Simulation summary

wurtzite GaN (P63mc), Mn on Ga's site, charge +2, 2 unpaired electrons | DFT (PBEsol) (remark: from a small supercell, whose images affect the defect strongly) | on-site force constant of Mn along the softest direction: 25.8 eV/Å² | on-site force constant of Mn along the intermediate principal axis: 27.0 eV/Å² | largest eigenvalue of the on-site force-constant matrix of Mn: 27.0 eV/Å²